Simulation summary

monoclinic BiYLi2Te4 in No. 10, neutral V_Y center, 32-atom cell, from the pure elements
functional: DFT (r2SCAN)
formation enthalpy: 6.95 eV

Ti4Si5Ge3 in Cm
functional: DFT (r2SCAN)
density: 5.111 g/cc
average distance from each atom to its closest neighbor: 2.531 angstrom
cell length a: 7.143 angstrom
b: 7.190 angstrom
cell parameter along the c axis: 7.182 angstrom
angle β between the conventional lattice vectors a and c: 104.4 degrees

orthorhombic RbO4Br in No. 62, neutral H_i center, 48-atom cell
functional: r²SCAN+rVV10
net spin magnetization integrated over the cell: 1 μB
largest local spin magnetic moment μ_spin: 0.538 μB

Fe8Ga in I4/mmm, (110) surface, 11.9 Å film
functional: PBEsol+DMFT
computed Eg: 0.00 eV

GaAl2N3, (010) film, about 14 Å thick ({110} on the underlying cubic axes), with B for the outermost Al
functional: hybrid DFT (HSE06)
EA: 3.32 eV

orthorhombic NiCoSi in No. 62
functional: DFT-PBEsol
bulk modulus K: 237 GPa

monoclinic Al3InSb4 in No. 8, (010)-oriented surface, 4.4 Å film
functional: DFT (LDA)
remark: doubtful: it includes the strain energy of another functional's geometry
surface energy per unit area: 0.58 J/m^2

Cd5Zn2Se7 in Cm
functional: hybrid DFT (HSE06)
computed maximum bandgap in the neighbourhood of the Fermi energy: 1.554 eV
computed ε(lowest unoccupied) − ε(highest occupied): 1.554 eV

tetragonal Ga2AgAu5 in No. 140, neutral V_Ga center, 32-atom cell
functional: MS-PBEl
average DOS within approximately ±0.4 eV of the Fermi level: 0.262 states/eV per atom

orthorhombic YFeO3 in Pnma, (001) surface, 10.3 Å film
functional: hybrid DFT (HSE06)
remark: doubtful: the run may have ended in a false, metastable or unconverged electronic or spin state
ionization potential: 4.78 eV

orthorhombic AgSr4 in No. 43, (010)-oriented surface, 3.8 Å film
functional: hybrid DFT (HSE06)
electron work function: 2.54 eV

TaSi7C8 in R3m
functional: HSE03
average DOS within approximately ±0.4 eV of the Fermi level: 0.107 states/eV per atom

monoclinic AlPt5 in No. 12, Zn_Pt center (site 2 of 3), 1 in 30
functional: r²SCAN+SOC
average DOS within approximately ±0.4 eV of the Fermi level: 0.662 states/eV per atom

tetragonal In4CuAu in No. 123, (101)-oriented surface, 7.4 Å film
functional: WC
remark: doubtful: it includes the strain energy of another functional's geometry
surface energy per unit area: 0.78 J/m^2

monoclinic HfAl6MgN8 in No. 12, Ga_Al center (site 1 of 3), 1 in 12
functional: B1WC
computed maximum bandgap in the neighbourhood of the Fermi energy: 2.470 eV
computed ε(lowest unoccupied) − ε(highest occupied): 2.470 eV

Sr2Ni4GeSi in P-3m1, neutral Ni vacancy (next to 3 Ge and 3 Ni), 32-atom cell, from the pure elements
functional: hybrid DFT (HSE06)
remark: doubtful: it includes the strain energy of another functional's geometry
formation enthalpy: 0.62 eV

triclinic TiNb2Ta3C6 in No. 2, B_C center (next to 2 Nb, 3 Ta and 1 Ti), 1 in 12
functional: r²SCAN+SOC
remark: doubtful: it includes the strain energy of another functional's geometry
substitution energy: 0.27 eV

SnSb4Te7 in P-3m1, Pb substituting for Sb (site 1 of 2), 1 in 12
functional: rMS-RPBEl
computed ε(lowest unoccupied) − ε(highest occupied): 0.000 eV

tetragonal Ga2In3P5 in No. 119, Te_P center (next to 2 Ga and 2 In), 20% Te
functional: v2-sregTM
computed maximum bandgap in the neighbourhood of the Fermi energy: 0.638 eV
computed ε(lowest unoccupied) − ε(highest occupied): 0.000 eV

Ti2SnO6 in P-31m
functional: evGW0@r²SCAN
computed maximum bandgap in the neighbourhood of the Fermi energy: 3.810 eV
computed ε(lowest unoccupied) − ε(highest occupied): 3.810 eV

hexagonal GaMo2B in No. 194, (11-20)-oriented surface, 4.6 Å film
functional: PET-MAD-S 1.6 (machine-learned potential)
surface energy per unit area: 2.80 J/m^2

tetragonal Ir9HfSc2 in No. 123, Cu_Ir center (site 1 of 4), 1 in 18
functional: DFT-PBEsol
average DOS within approximately ±0.4 eV of the Fermi level: 0.864 states/eV per atom

monoclinic InAu3Sc4 in No. 12
functional: DFT (r2SCAN)
average DOS within approximately ±0.4 eV of the Fermi level: 0.729 states/eV per atom

orthorhombic nickel(II) molybdate in No. 63
functional: optB88-vdW
magnetic moment: 0.33 μB/atom